DFT results

Calculations on gas-phase formation of the bare Ti⁺ ion via e⁻ + Ti(OH) → Ti⁺ + OH + 2e⁻ with PBE0-D3(BJ)//ωB97X-D3(BJ) (remark: not checked against measurements; a ground state's spin is unsure) yield a thermochemical onset at 0 K of 11.12 eV.
Calculations on polar orthorhombic (Pca2_1) ZrO2, La on 6.25% of cation sites, Ce on 3.12% of cation sites, compensating O vacancies on 1.56% of O sites (no applied stress, random alloy modelled by one Zr29La2CeO63 SQS, single-domain, axis convention: 1 the longest axis, 3 parallel to P on the fluorite-referenced branch) with r2SCAN+rVV10 (remark: not checked against measurements) yield an elastic modulus C11 of 336 GPa, an elastic modulus C22 of 353 GPa, an elastic modulus C33 of 356 GPa, an elastic modulus C23 of 124 GPa, an elastic modulus C13 of 111 GPa and an elastic modulus C12 of 134 GPa.